Calculated properties

A surface Rh atom (bonded to 9 Rh, and to Cl and Mo of the adsorbate; 0.1 Å above the adsorbate-free surface's top heavy atom) beside reacted MoOCl4 (split into Cl2MoO (on Rh) and 2 × Cl (on Rh)) on clean Rh(111) surface (coverage 1.01 per nm²) was studied in r2SCAN+rVV10 (remark: other products may be lower), where its shortest Rh–Rh bond length equals 2.63 angstrom, its maximum bond distance r_max(Rh–Rh) equals 2.81 angstrom, its r(Rh_surf–Cl_ads) equals 2.44 angstrom and its r(Rh_surf–Mo_ads) equals 2.65 angstrom.